Crystal	Space group	Method	ΔE_f [eV atom⁻¹]
ZnIn2GeN4	Pc, no. 7	DFT (r2SCAN)	-0.20